{"formula": "low-density amorphous InGaZnO4 (4.75 g/cm³)", "case": "Ga atom (bonded to 4 O at 1.81 to 1.89 Å) (the lower in coupling of 2 such), sample 7, generated by quenching, no defect introduced", "xc": "r²SCAN with semicore states", "remark": "such values missed their lab check; a learned potential made the glass", "C_Q (e²qQ/h) of ⁷¹Ga [MHz]": -18.4}
{"formula": "α-cristobalite SiO2(101) slab with 4.9 Si-bound CH3 per nm² of surface", "case": "F atom (in FXe; bonded to Xe) of reacted XeF2 (split into CH3FXe (with CH3 from the slab, with no bond to the surface) and F (on Si)), θ = 0.61 nm⁻²", "xc": "PBEsol ΔSCF on r²SCAN+rVV10 geometries", "remark": "its lab check passed, but had no case like this; other products may be lower", "F 1s binding energy (referenced to the vacuum level of the adsorbate-free surface, calibrated to one measured line) [eV]": 687.34}